Calculated properties

GGA-PBEsol predicts that Pb/Ir(111) (single adatom) (remark: the same calculation in r2SCAN+rVV10 missed its lab check on metal adatoms) has an adsorption energy from the free atom (negative if bound) of -4.654 eV.